AlGa2N3 (I-4m2) by the study of doping limits (r²SCAN, against HSE06's band edges) → p-type doping limit relative to the valence band maximum 0.29 eV, n-type doping limit below the CBM -1.01 eV
Sc2Zn2Sr3As2O5 (I4/mmm) by the study of doping limits (r²SCAN, against HSE06's band edges) → p-type doping limit relative to the valence band maximum -0.40 eV, n-type doping limit below the CBM 0.43 eV
ordered Ga0.5Al0.5P (Pmc21) by the study of doping limits (r²SCAN, against HSE06's band edges) → p-type doping limit relative to the valence band maximum -0.55 eV, n-type doping limit below the CBM -0.51 eV, larger of the doping-limit offsets E_C − E_lim(n) and E_lim(p) − E_V -0.51 eV
BeZnMg2Te4 (I-4) by the study of doping limits (r²SCAN, against HSE06's band edges) → p-type doping limit relative to the valence band maximum -0.17 eV, n-type doping limit below the CBM 0.85 eV